Computed values

bare Ir(111) surface, gain peak (mostly the antisymmetric C-H stretch of CH3 bonded to Si) in the infrared difference spectrum (after less before, reacting groups only, field normal to the surface, 20 cm-1 line width) of the step SiHMe3 → SiMe3* + H*, 1.0 nm² cell
functional: r2SCAN+rVV10
remark: such values missed their lab check in r2SCAN+rVV10; the product may have lower forms
harmonic wavenumber: 3062 1/cm

α-cristobalite SiO2(101) with 4.9 single silanols per nm², band of the antisymmetric C-H stretch of CH3 bonded to N (the lower in wavenumber of 2 such; 3 modes per cell) at the reacting site after the step Zn-O-H* + Hf(NMe2)4 → Zn-O-Hf(NMe2)3* + HNMe2 (earlier: ZnMe2 binds at O-H and loses Me as CH4, then H2O replaces the grafted group's Me with OH, releasing CH4), 1.6 nm² cell
functional: rev-vdW-DF2
remark: such values missed their lab check in r2SCAN+rVV10; the product may have lower forms
harmonic band position averaged over modes with intensities as weights: 2891 1/cm

bare Mo(110), band of the rock of CH3 bonded to O (2 modes per cell) at the reacting site before the step OMe* + H* → MeOH (earlier: MeOH dissociates at a bond to H), 1.1 nm² cell
functional: DFT-PBEsol
remark: such values missed their lab check in r2SCAN+rVV10
harmonic band position averaged over modes with intensities as weights: 1114 1/cm

2H-MoS2 (space group P63/mmc), O on S's site next to Ti on Mo's site, 2H polytype, at the measured lattice, charge 0, Cs symmetry, local vibrational mode: the 3rd highest of 4
functional: DFT-PBEsol
remark: may lie within the host's longitudinal optical band
harmonic wavenumber: 480 1/cm

4H-SiC, carbon antisite on the silicon site complexed with a substitutional vanadium impurity at the silicon site, 4H polytype, charge -1, C1 symmetry, local vibrational mode: the highest of 5 found about its light atoms, mostly of atoms other than the defect's C, in a phonon gap
functional: DFT-r2SCAN
remark: its lab check passed, but had no case like this; the defect has a further local mode, which wasn't calculated
harmonic wavenumber: 708 1/cm
harmonic vibrational frequency (96-site supercell, single k-point): 709 1/cm
harmonic wavenumber ν̃ with the defect's carbon-12 atom replaced by carbon-13: 707 1/cm

Ge(110) with adsorbed H covering the rest of the surface, band of the Ge-H stretch of GeH bonded to three Ge (one mode per cell) beside the reacting site before the step AsH3(g) → AsH2* + H* (at two bonded surface atoms (bare Ge and bare Ge)), 1.4 nm² cell
functional: r2SCAN+rVV10
harmonic wavenumber: 2020 1/cm
anharmonic wavenumber estimated from a Morse potential: 1939 1/cm
ω_harm (D in place of H): 1438 1/cm

hydroxylated m-HfO2(001) with 7.6 bridging OH/nm², band of the antisymmetric Hf-O stretch of OH bonded to two Hf (3 modes per cell) at the reacting site before the step O-H* + (O)2HfCl2* → (O)3HfCl* + HCl (earlier: HfCl4 binds at O-H and loses Cl as HCl, then the grafted group loses Cl as HCl to another O-H; one surface proton had also moved), 1.1 nm² cell
functional: DFT-PBEsol
remark: such values missed their lab check in r2SCAN+rVV10; less sure, as it couples to atoms that were held
harmonic band position averaged over modes with intensities as weights: 528 1/cm

α-quartz GeO2, yttrium–hydrogen complex (Y_Ge–H_i), charge 0, C1 symmetry, local vibrational mode: the 3rd highest of 4, mostly of atoms other than the defect's H, in a phonon gap
functional: PBEsol at r2SCAN's lattice
remark: its lab check passed, but had no case like this
harmonic vibrational frequency (72-site supercell, single k-point): 674 1/cm

wurtzite GaN (space group P63mc), Si on Ga's site next to interstitial N, charge +1, Cs symmetry, local vibrational mode: the 8th highest of 11, in a phonon gap
functional: DFT-r2SCAN
remark: its lab check passed, but had no case like this
harmonic wavenumber: 484 1/cm
localised-mode wavenumber in the harmonic approximation for ¹⁵N rather than ¹⁴N on the defect's N site: 480 1/cm
harmonic frequency with the defect's ²⁸Si replaced by ³⁰Si: 483 1/cm

bare Ru(0001) surface, band of the symmetric Ru-C stretch of CH3 bonded to three Ru (3 modes per cell) at the reacting site after the step AlMe2* → AlMe* + Me* (earlier: AlMe3 monomer dissociates at its bond to Me), 1.0 nm² cell
functional: r2SCAN+rVV10
remark: such values missed their lab check in r2SCAN+rVV10; one Me had left the Al atom beforehand, which the equation doesn't show; the product may have lower forms
harmonic band position averaged over modes with intensities as weights: 378 1/cm
ω_harm (D in place of H): 352 1/cm

bare Rh(111), band of the antisymmetric deformation of CH3 bonded to two Rh (the lower in wavenumber of 2 such; one mode per cell) at the reacting site before the step Me* + H* → CH4 (earlier: CH4 dissociates at a bond to H), 1.0 nm² cell
functional: rev-vdW-DF2
remark: such values missed their lab check in r2SCAN+rVV10
harmonic wavenumber: 1218 1/cm

hafnon (HfSiO4), lanthanum–hydrogen complex (La_Hf–H_i), charge 0, C1 symmetry, local vibrational mode: the 2nd highest of 4, a bend or wag of H across its bond to O
functional: RPBE at r2SCAN's lattice
harmonic vibrational frequency (96-site supercell, single k-point): 1264 1/cm

β-Si3N4(0001) with 6.0 NH2 and 6.0 NH per nm², band of the scissor of NH2 bonded to Si (one mode per cell) at the reacting site after the step N-Hf(NH2)(NMe2)2* + NH3 → N-Hf(NH2)2(NMe2)* + HNMe2 (earlier: Hf(NMe2)4 binds at N-H and loses NMe2 as HNMe2, then NH3 replaces the grafted group's NMe2 with NH2, releasing HNMe2), 1.5 nm² cell
functional: DFT-PBEsol
remark: such values missed their lab check in r2SCAN+rVV10; another conformer than in r2SCAN+rVV10; the product may have lower forms
harmonic wavenumber: 1457 1/cm

bare Al(111) surface, band of the Al-Si stretch of Si bonded to Al and three C (mixed with the motion of the slab's own bonds; one mode per cell) at the reacting site after the step SiMe3(NMe2) → SiMe3* + NMe2*, 1.1 nm² cell
functional: r2SCAN+rVV10
remark: such values missed their lab check in r2SCAN+rVV10; the product may have lower forms
harmonic wavenumber: 324 1/cm
ω_harm (D in place of H): 311 1/cm

2H-WSe2 (space group P63/mmc), N on Se's site next to O on Se's site, 2H polytype, at the measured lattice, charge -1, C3v symmetry, local vibrational mode: the 2nd highest of 5, 2-fold degenerate
functional: DFT-HSE06
harmonic wavenumber: 562 1/cm

a-InGaZnO4 terminated by OH at an areal density of 6.9 nm⁻², band of the bend of OH bonded to Al and In (the lower in wavenumber of 2 such; one mode per cell) at the reacting site before the step O-H* + O-AlCl2* → (O)2AlCl* + HCl (earlier: AlCl3 monomer binds at O-H and loses Cl as HCl), 1.2 nm² cell
functional: r2SCAN+rVV10
remark: such values missed their lab check in r2SCAN+rVV10; one small patch, and a learned potential made the glass; other bonds also changed, which the equation doesn't show
harmonic wavenumber: 890 1/cm